First-principles data

According to r2SCAN, Ti at the Σ5 (310)[001] symmetric tilt grain boundary in fcc Al (0.99 solute atoms per nm²) (remark: this method missed its lab check) has a solute segregation energy from its most stable site in bulk Al to the most favourable segregation site (negative for exothermic segregation) of -0.12 eV.